Simulation summary

HfTi2Te3 (P-62c); HSE; TiTe–HfTe mixing energy (P-6m2 endmembers as reference): 15.90 meV per atom